Simulation summary

Task: estimate the PET-MAD-S 1.6 (machine-learned potential) result for Lu3O4At (P4/mmm, no. 123).
Answer: elastic constant C44 19.00 GPa and Poisson's ratio (Hill average) 0.244

Task: estimate the PET-OMAD-S (machine-learned potential) result for InAl4P4Sb (R3m).
Answer: elastic constant C44 7.93 GPa, Poisson's ratio (Hill average) 0.380, Vickers hardness (empirical estimate) 2.777 GPa, longitudinal speed of sound in a polycrystal 5.298 km/s, transverse speed of sound in a polycrystal 2.329 km/s and elastic Debye temperature 275.5 K